Relaxed structures from a DFT study of an O vacancy near the interface of SiO2 on the polar faces of Al0.25Ga0.75N

They can include metastable forms and reference structures, such as a clean host or a free molecule. Learned potentials proposed many of the starting structures, and made any amorphous part.

A reaction's end (Al20Ga59H7N75O72Si33, charge +1), relaxed in HSE06:
266
Lattice="11.4786 0 0 -0.4415 11.4701 0 0.8757 -0.6175 24.9292" pbc="T T T"
N 2.296 8.842 0.397
N 8.519 7.196 0.493
N 4.627 11.074 0.589
N 9.422 4.17 0.685
N 6.258 4.909 0.728
N 3.325 5.758 0.681
N 0.173 6.457 0.705
N 5.444 7.944 0.704
N 1.054 3.414 0.845
N 10.77 9.587 0.847
N 7.798 10.336 0.846
N 1.894 0.432 0.865
N 10.381 1.146 0.923
N 7.237 1.914 0.86
N 4.158 2.715 0.952
Ga 4.087 9.323 1.22
Ga 3.754 0.868 1.329
Ga 11.168 4.712 1.347
Ga 8.053 5.418 1.26
Ga 1.912 7.06 1.272
Ga 10.318 7.735 1.252
Ga 7.267 8.532 1.338
Al 1.062 10.086 1.295
Ga 6.803 0.099 1.358
Ga 9.025 2.405 1.411
Ga 2.805 3.977 1.427
Al 5.053 6.178 1.394
Al 9.5 10.875 1.446
Al 0.598 1.67 1.464
Ga 5.933 3.186 1.501
N 8.048 5.465 3.236
N 1.988 7.029 3.239
N 10.289 7.737 3.215
N 4.116 9.239 3.205
N 1.119 9.997 3.197
N 6.786 0.102 3.298
N 3.74 0.872 3.285
N 0.639 1.661 3.319
N 8.987 2.42 3.346
N 2.823 4.021 3.345
N 11.184 4.707 3.282
N 5.02 6.232 3.272
N 7.175 8.498 3.263
N 9.457 10.81 3.311
N 5.927 3.224 3.405
Ga 1.963 0.346 3.884
Ga 10.337 1.14 3.937
Ga 4.14 2.674 3.95
Ga 1.043 3.453 3.949
Ga 9.406 4.223 3.931
Al 6.337 4.989 3.931
Al 3.274 5.767 3.915
Ga 0.177 6.495 3.884
Ga 8.53 7.234 3.907
Al 5.436 8.005 3.872
Al 2.396 8.774 3.888
Ga 10.795 9.518 3.872
Ga 7.674 10.294 3.928
Ga 4.586 11.037 3.924
Ga 7.224 1.888 3.974
N 1.95 0.354 5.819
N 6.337 4.988 5.815
N 3.244 5.771 5.806
N 0.199 6.466 5.845
N 8.536 7.26 5.848
N 5.426 8.041 5.773
N 2.416 8.752 5.804
N 10.788 9.527 5.81
N 10.331 1.127 5.863
N 7.202 1.853 5.9
N 4.125 2.665 5.879
N 1.009 3.458 5.872
N 9.453 4.229 5.869
N 7.635 10.323 5.873
N 4.609 11.021 5.878
Al 1.94 6.996 6.427
Al 6.776 0.1 6.488
Ga 3.71 0.855 6.482
Ga 0.629 1.636 6.477
Ga 8.993 2.41 6.462
Ga 5.908 3.201 6.493
Ga 2.792 3.973 6.461
Al 11.196 4.71 6.456
Ga 8.092 5.477 6.523
Ga 5.023 6.262 6.506
Ga 10.317 7.758 6.467
Ga 7.186 8.521 6.502
Al 4.154 9.267 6.454
Ga 1.068 10.047 6.461
Ga 9.444 10.795 6.455
N 11.194 4.678 8.335
N 1.94 6.973 8.322
N 6.77 0.118 8.378
N 3.683 0.896 8.428
N 0.661 1.588 8.413
N 8.988 2.395 8.374
N 5.875 3.238 8.439
N 2.821 3.931 8.388
N 10.289 7.781 8.406
N 4.189 9.242 8.36
N 1.078 10.106 8.418
N 9.45 10.777 8.383
N 8.045 5.454 8.467
N 5.071 6.257 8.491
N 7.145 8.492 8.459
Al 4.126 2.687 8.942
Ga 0.129 6.473 8.943
Ga 2.393 8.772 8.917
Ga 10.32 1.111 8.974
Ga 7.218 1.919 9.024
Ga 1.041 3.401 9.039
Ga 9.427 4.175 9.019
Ga 3.286 5.696 9.032
Ga 7.669 10.293 9.004
Ga 4.57 11.052 9.028
Al 1.968 0.381 9.051
Al 6.329 4.962 9.138
Ga 8.525 7.25 9.107
Ga 10.788 9.548 9.081
Al 5.432 8.018 9.152
N 4.094 2.734 10.774
N 2.368 8.697 10.848
N 10.308 1.123 10.872
N 9.44 4.113 10.925
N 0.165 6.495 10.864
N 7.703 10.299 10.917
N 2.003 0.397 11
N 7.261 1.921 10.97
N 0.998 3.317 10.98
N 3.211 5.733 11.009
N 8.544 7.249 11.043
N 4.538 11.029 11.009
N 6.32 4.939 11.095
N 5.351 8.085 11.138
N 10.836 9.587 11.075
Al 1.884 6.963 11.178
Ga 6.8 0.117 11.518
Ga 3.816 1.01 11.509
Al 9.03 2.376 11.547
Ga 11.203 4.679 11.525
Ga 9.44 10.839 11.545
Al 0.555 1.545 11.556
Ga 5.827 3.087 11.573
Ga 2.755 3.9 11.643
Ga 1.185 10.059 11.568
Ga 8.166 5.413 11.662
Ga 10.34 7.745 11.74
Ga 7.226 8.548 11.68
Al 3.951 9.341 11.655
Ga 4.978 6.224 11.801
O 5.067 1.969 13.021
O 2.698 9.719 13.11
O 11.711 0.942 13.165
O 9.317 2.134 13.235
H 2.811 3.794 13.165
O 6.929 -0.075 13.286
O 11.369 5.146 13.261
H 10.547 7.856 13.259
O 8.682 5.245 13.379
O 7.527 8.918 13.447
O 4.969 6.057 13.627
O 9.077 11.041 13.711
Si 10.296 1.079 13.943
Si 7.494 10.409 14.031
Si 10.068 5.228 14.192
Si 5.187 2.243 14.638
O 3.245 7.674 14.662
Si 2.995 9.257 14.691
O 6.356 3.387 14.783
O 4.383 10.011 14.949
Si 4.125 6.339 14.969
O 3.706 2.677 15.119
O 10.15 3.992 15.224
O 2.994 5.196 15.228
O 10.068 6.537 15.182
O 10.62 1.445 15.478
O 5.585 0.988 15.561
O 6.92 10.472 15.554
O 1.14 3.217 15.68
Si 2.676 3.717 15.8
O 1.854 9.54 15.805
O 7.729 5.56 15.904
Si 5.373 10.895 15.865
Si 11.055 2.935 16.005
Si 7.102 4.044 16.073
O 5.025 6.543 16.345
Si 8.921 6.64 16.295
O 8.609 8.235 16.538
O 8.123 2.984 16.738
O 10.888 9.636 16.656
Si 0.941 9.37 17.146
O 5.915 4.235 17.162
O 2.978 3.744 17.365
Si 9.444 9.363 17.36
O 4.918 10.543 17.371
O 10.608 3.027 17.572
Si 5.566 5.728 17.673
O 8.579 10.707 17.652
O 9.437 6.153 17.753
O 1.048 7.905 17.885
Si 9.054 2.937 18.071
O 1.416 10.495 18.236
O 6.89 6.241 18.516
Si 3.099 4.568 18.721
O 4.358 5.591 18.732
O 8.855 1.562 18.874
O 1.785 5.492 18.928
Si 8.405 5.741 18.928
O 9.856 8.885 18.859
Si 4.932 10.969 18.925
Si 8.455 0.014 18.977
O 4.473 0.838 19.128
O 8.566 4.131 19.069
O 6.888 -0.105 19.23
Si 1.36 7.02 19.227
Si 1.679 -0.435 19.764
O 3.331 3.386 19.787
O 4.452 9.681 19.823
O 2.101 1.105 20.003
O 2.613 7.737 19.955
Si 3.566 1.818 20.061
Si 9.939 9.818 20.187
O 11.188 10.826 20.2
O 8.898 6.447 20.299
O 11.573 6.877 20.257
O 8.659 10.775 20.286
Si 3.25 9.016 20.691
O 2.125 10.166 20.799
Si 10.18 7.109 21.03
O 10.011 8.691 21.326
O 4.341 1.916 21.478
O 5.774 -0.226 22.134
O 3.563 8.494 22.231
Si 5.238 1.207 22.585
O 10.129 6.477 22.568
O 5.443 4.429 23.142
O 2.839 5.093 23.22
O 5.983 8.6 23.166
O 6.396 2.054 23.346
O 11.551 4.277 23.308
O 1.356 7.455 23.319
O 10.215 1.941 23.382
O 8.833 4.153 23.39
O 7.434 6.25 23.396
O 1.545 0.941 23.536
Si 2.588 8.441 23.536
Ga 5.994 10.371 23.545
H 4.838 6.654 23.643
O 8.65 8.324 23.586
O 2.042 9.96 23.613
O 10.327 10.352 23.615
O 7.738 10.874 23.569
O 4.126 0.75 23.746
Ga 7.061 3.778 23.706
Ga 1.147 5.674 23.676
Si 9.001 6.748 23.686
Si 10.251 3.481 23.801
Ga 11.279 0.598 23.874
Si 4.257 5.134 23.864
Si 6.281 7.272 23.901
Si 2.73 0.018 24.046
Si 8.865 9.857 24.008
H 8.084 1.271 24.766
H 1.922 2.738 24.753
H 11.584 9.049 24.757
H 5.134 2.114 24.869

A reaction's end (Al20Ga59H7N75O72Si33, charge +1), relaxed in HSE06:
266
Lattice="11.4786 0 0 -0.4415 11.4701 0 0.8757 -0.6175 24.9292" pbc="T T T"
N 2.289 8.842 0.414
N 8.525 7.218 0.493
N 6.221 4.931 0.648
N 4.625 11.075 0.603
N 9.429 4.19 0.671
N 0.2 6.458 0.698
N 5.402 7.922 0.68
N 7.788 10.341 0.843
N 1.887 0.427 0.884
N 10.371 1.152 0.931
N 7.232 1.93 0.854
N 1.045 3.403 0.882
N 3.251 5.725 0.919
N 10.77 9.592 0.854
N 4.131 2.716 0.989
Ga 8.032 5.43 1.221
Ga 10.32 7.735 1.247
Ga 4.09 9.315 1.219
Ga 3.753 0.863 1.348
Ga 1.901 7.078 1.346
Ga 7.232 8.533 1.316
Al 1.059 10.086 1.319
Ga 6.8 0.111 1.362
Ga 9.02 2.422 1.407
Ga 11.171 4.72 1.356
Al 5.026 6.177 1.392
Al 9.489 10.875 1.45
Al 0.586 1.662 1.487
Ga 5.917 3.208 1.463
Ga 2.777 3.938 1.539
N 8.029 5.464 3.212
N 10.282 7.733 3.214
N 4.104 9.235 3.214
N 1.109 9.997 3.216
N 6.777 0.107 3.301
N 3.732 0.867 3.305
N 0.625 1.655 3.34
N 8.978 2.425 3.344
N 11.175 4.71 3.294
N 5.009 6.226 3.281
N 1.966 7.039 3.302
N 7.156 8.499 3.251
N 9.445 10.807 3.315
N 5.916 3.231 3.384
N 2.804 3.998 3.435
Ga 1.954 0.346 3.904
Ga 10.319 1.137 3.944
Ga 9.39 4.229 3.927
Al 6.325 4.988 3.931
Al 3.263 5.764 3.943
Ga 0.16 6.496 3.913
Ga 8.513 7.233 3.892
Al 5.423 7.999 3.875
Al 2.388 8.78 3.918
Ga 10.782 9.515 3.879
Ga 7.66 10.291 3.926
Ga 4.58 11.031 3.931
Ga 7.212 1.897 3.967
Ga 4.144 2.664 3.975
Ga 1.016 3.445 3.987
N 1.94 0.353 5.838
N 6.328 4.984 5.819
N 3.236 5.771 5.833
N 8.523 7.257 5.841
N 5.416 8.037 5.779
N 2.407 8.755 5.83
N 10.776 9.524 5.819
N 10.317 1.124 5.871
N 7.192 1.853 5.899
N 4.123 2.659 5.903
N 0.99 3.454 5.904
N 9.44 4.229 5.87
N 0.184 6.464 5.87
N 7.623 10.32 5.874
N 4.601 11.017 5.888
Al 1.929 6.995 6.444
Al 6.768 0.1 6.491
Ga 3.703 0.85 6.496
Ga 0.614 1.631 6.493
Ga 8.98 2.411 6.465
Ga 5.903 3.199 6.507
Ga 2.783 3.968 6.473
Al 11.179 4.708 6.475
Ga 8.08 5.477 6.527
Ga 5.016 6.259 6.518
Ga 10.3 7.756 6.474
Ga 7.176 8.518 6.504
Al 4.148 9.265 6.467
Ga 1.055 10.046 6.475
Ga 9.43 10.793 6.46
N 1.929 6.97 8.339
N 6.761 0.116 8.383
N 3.674 0.891 8.443
N 0.649 1.584 8.429
N 8.977 2.393 8.38
N 2.811 3.926 8.402
N 11.18 4.676 8.352
N 10.274 7.779 8.414
N 4.181 9.239 8.373
N 1.065 10.103 8.432
N 9.437 10.775 8.39
N 5.868 3.236 8.454
N 8.035 5.452 8.473
N 5.063 6.254 8.503
N 7.135 8.488 8.464
Ga 2.384 8.77 8.926
Ga 10.307 1.109 8.983
Ga 7.209 1.915 9.034
Al 4.118 2.683 8.953
Ga 1.031 3.398 9.049
Ga 9.413 4.172 9.031
Ga 3.278 5.692 9.043
Ga 0.116 6.471 8.954
Ga 7.657 10.29 9.011
Ga 4.564 11.048 9.038
Al 1.958 0.378 9.06
Al 6.321 4.96 9.15
Ga 8.512 7.246 9.117
Ga 10.773 9.545 9.086
Al 5.424 8.014 9.163
N 4.086 2.729 10.788
N 10.297 1.12 10.882
N 9.43 4.108 10.937
N 0.154 6.492 10.875
N 2.357 8.695 10.858
N 7.692 10.294 10.925
N 1.993 0.393 11.009
N 7.254 1.915 10.98
N 0.99 3.313 10.991
N 3.203 5.73 11.023
N 4.53 11.024 11.019
N 6.312 4.935 11.109
N 8.533 7.243 11.054
N 5.343 8.079 11.15
N 10.821 9.582 11.08
Al 1.875 6.96 11.182
Ga 6.791 0.113 11.53
Ga 3.807 1.002 11.511
Ga 11.194 4.676 11.533
Al 0.545 1.542 11.564
Al 9.021 2.372 11.559
Ga 5.821 3.082 11.584
Ga 1.169 10.054 11.556
Ga 9.428 10.836 11.552
Ga 2.747 3.897 11.656
Ga 8.158 5.408 11.676
Ga 10.328 7.741 11.75
Ga 7.216 8.543 11.69
Al 3.943 9.335 11.669
Ga 4.971 6.219 11.815
O 5.077 1.966 13.033
O 2.724 9.695 13.127
O 11.705 0.942 13.174
O 9.309 2.13 13.248
H 2.804 3.793 13.178
O 6.923 -0.083 13.299
O 11.368 5.138 13.271
H 10.533 7.852 13.269
O 8.681 5.239 13.393
O 7.523 8.912 13.457
O 4.968 6.055 13.644
O 9.073 11.037 13.72
Si 10.29 1.075 13.952
Si 7.492 10.403 14.042
Si 10.069 5.221 14.203
Si 5.195 2.234 14.648
O 3.251 7.663 14.712
Si 3.007 9.246 14.708
O 6.361 3.381 14.805
Si 4.133 6.327 14.994
O 4.39 10 14.983
O 3.709 2.66 15.123
O 10.156 3.985 15.237
O 10.069 6.529 15.194
O 3.004 5.182 15.253
O 10.62 1.438 15.488
O 5.593 0.983 15.577
O 6.927 10.468 15.568
O 1.146 3.208 15.698
Si 2.685 3.699 15.811
O 1.849 9.541 15.803
O 7.735 5.546 15.926
Si 5.381 10.891 15.887
Si 11.06 2.926 16.017
Si 7.113 4.029 16.095
Si 8.925 6.631 16.309
O 5.036 6.52 16.371
O 8.607 8.225 16.549
O 10.885 9.632 16.664
O 8.135 2.968 16.757
Si 0.94 9.368 17.144
O 5.932 4.216 17.192
O 3.003 3.712 17.377
Si 9.441 9.355 17.369
O 4.93 10.548 17.397
O 10.619 3.016 17.586
Si 5.583 5.709 17.698
O 8.575 10.697 17.669
O 9.446 6.147 17.766
O 1.054 7.904 17.886
Si 9.068 2.924 18.09
O 1.424 10.491 18.233
O 6.902 6.227 18.546
Si 3.107 4.55 18.722
O 4.375 5.565 18.761
O 8.873 1.55 18.897
O 1.798 5.485 18.907
Si 8.424 5.732 18.948
O 9.856 8.871 18.864
Si 8.461 0.005 18.998
Si 4.938 10.977 18.95
O 8.584 4.122 19.086
O 4.482 0.847 19.154
Si 1.373 7.011 19.218
O 6.893 -0.099 19.258
Si 1.675 -0.445 19.76
O 3.316 3.385 19.813
O 2.639 7.715 19.946
O 4.452 9.69 19.852
O 2.1 1.092 20.007
Si 3.557 1.813 20.082
Si 9.946 9.807 20.189
O 11.179 10.834 20.179
O 8.925 6.44 20.315
O 11.6 6.857 20.26
O 8.657 10.751 20.303
Si 3.244 9.006 20.693
O 2.103 10.135 20.797
Si 10.212 7.101 21.043
O 10.06 8.686 21.325
O 4.298 1.907 21.513
O 5.807 -0.175 22.169
O 3.562 8.449 22.229
Si 5.228 1.239 22.621
O 5.626 4.502 22.558
O 10.164 6.482 22.582
Si 4.633 5.634 22.967
O 3.094 5.358 23.153
O 5.968 8.597 23.206
O 11.658 4.285 23.325
O 1.35 7.477 23.324
O 10.28 1.975 23.353
O 6.323 2.16 23.388
O 8.89 4.163 23.354
O 7.486 6.275 23.412
O 1.566 0.947 23.549
O 8.181 -0.572 23.573
Ga 7.083 3.871 23.588
Si 2.599 8.443 23.559
O 8.698 8.362 23.555
O 2.085 9.969 23.602
Ga 6.001 10.366 23.561
O 10.336 10.38 23.62
Ga 1.252 5.695 23.674
Si 9.03 6.795 23.687
O 4.138 0.751 23.785
Si 10.31 3.511 23.784
Ga 11.298 0.616 23.884
Si 6.193 7.195 23.851
Si 8.871 9.882 24.007
Si 2.741 0.021 24.069
H 8.083 1.284 24.761
H 1.948 2.719 24.792
H 11.587 9.058 24.763
H 5.062 2.148 24.905
H 3.922 4.959 24.865
